DFT (PBEsol) run on AlMoNb2Zr2 (Cmcm, orthorhombic) finished: E_f = -0.18 eV per atom
DFT (r2SCAN) run on CuBeSi (F-43m) finished: E_f = 0.06 eV per atom